[r2SCAN] Ru at the Σ9 symmetric tilt boundary with GB plane (114) and tilt axis [1-10] in bcc Mo, X_Mo substitutional at the GB, distance to GB plane 1.3 Å, one X atom per 0.84 nm² (remark: this method missed its lab check): segregation energy ΔE_seg from a bulk Mo substitutional site (negative if bound) = -0.80 eV